First-principles data

Task: estimate the HSE03 result for a freestanding sheet of As1 Se2 (C2) (2-layer stack) (remark: doubtful).
Answer: E_vac − E_CBM 3.47 eV

Q: What does hybrid DFT (HSE06) give for the (110) surface plane of F6 Fe1 Fr3 (Fm-3m) (13.5 Å slab)?
A: The E_vac − E_CBM is 1.86 eV.

Q: What does r2SCAN+D3(BJ)-ATM give for the (100) surface plane of Br2 Cl4 K2 Ru1 (I4/mmm) (10.4 Å slab)?
A: The E_vac − E_CBM is 5.92 eV.

Task: estimate the DFT (PBEsol) result for the (101) surface of BaInAlTe4 (P4/nbm) (8.1 Å film).
Answer: E_vac − E_CBM 3.97 eV

Q: What does AM05 give for the (010) surface plane of Cd1 Cu2 Ge1 S1 Se3 (Cm) (8.0 Å slab)?
A: The E_vac − E_CBM is 4.17 eV.

Q: What does DFT (r2SCAN) give for the (100) surface plane of Mg1 O4 Zn3 (I4/mmm) (8.5 Å slab)?
A: The E_vac − E_CBM is 3.25 eV.

Q: What does hybrid DFT (HSE06) give for the (010) surface plane of B1 F6 K2 (Cm) (10.4 Å slab)?
A: The E_vac − E_CBM is 7.11 eV.

Task: estimate the hybrid DFT (HSE06) result for the (010) surface plane of Cd1 Cu2 S3 Se1 Si1 (Cm) (15.5 Å slab).
Answer: E_vac − E_CBM 3.99 eV

Q: What does PBEsol+D3(BJ) give for the (100) surface plane of I4 In2 Sr1 (C2/m) (6.1 Å slab)?
A: The E_vac − E_CBM is 3.24 eV.

Q: What does hybrid DFT (HSE06) give for a neutral Na vacancy (V_{Na}) in a sheet of sodium hexachloropalladate(IV) (36 atoms per supercell) (remark: doubtful)?
A: The E_vac − E_CBM is 8.32 eV.

Q: What does HLE16 give for Hf incorporated on the Y sublattice (Hf_{Y}) in a sheet of yttrium iodide (1/8 substitution)?
A: The E_vac − E_CBM is 5.32 eV.

Task: estimate the DFT (r2SCAN) result for the (100) surface of RbICl (P-1) (4.6 Å film).
Answer: E_vac − E_CBM 3.49 eV

Q: What does MS1 give for a freestanding sheet of I2 N2 S1 (P2_1/c) (2-layer stack)?
A: The E_vac − E_CBM is 3.78 eV.

Task: estimate the HSEsol result for the (010) surface of GaAl4PAs4 (Imm2) (10.0 Å film).
Answer: E_vac − E_CBM 4.34 eV

Task: estimate the DFT (r2SCAN) result for the (110) surface of NaLi2AsO4 (Pmn21) (8.4 Å film).
Answer: E_vac − E_CBM 0.95 eV

Q: What does HISS give for the (11-20) surface of SrCoSeO6 (P312) (4.9 Å film) (remark: doubtful: this k-mesh is coarse for a metal)?
A: The E_vac − E_CBM is 4.95 eV.

Q: What does rVV10 give for a freestanding sheet of Mo1 S3 Se1 W1 (Pmn2_1) (thickness 1 layer) (remark: doubtful)?
A: The E_vac − E_CBM is 4.37 eV.

Task: estimate the DFT (PBEsol) result for the (010) surface plane of Al2 N1 P1 (Cm) (6.9 Å slab).
Answer: E_vac − E_CBM 3.82 eV

Task: estimate the DFT (r2SCAN) result for a freestanding sheet of S1 Se1 Sn1 (P2/m) (thickness 1 layer).
Answer: E_vac − E_CBM 5.15 eV

Task: estimate the hybrid DFT (HSE06) result for the (11-20) surface plane of Al2 As5 B1 In2 (R3m) (8.0 Å slab).
Answer: E_vac − E_CBM 3.83 eV

Q: What does DFT (PBEsol) give for the (11-20) surface plane of Pb2 Sr1 Te3 (P-3m1) (11.5 Å slab)?
A: The E_vac − E_CBM is 3.52 eV.

Task: estimate the vdW-DF-cx result for a freestanding sheet of cadmium chloride (R-3m) (2-layer stack).
Answer: E_vac − E_CBM 4.27 eV

Task: estimate the optB88-vdW result for a slab cut parallel to the (100) plane of Au1 Br3 K1 (thickness t ≈ 11 Å (ordered-cell indices), I substitution at the outermost Br sites).
Answer: E_vac − E_CBM 4.97 eV

Task: estimate the HISS result for a neutral Se-on-S antisite in a sheet of Pb3CdSSe3 (32-atom cell) (remark: doubtful).
Answer: E_vac − E_CBM 3.21 eV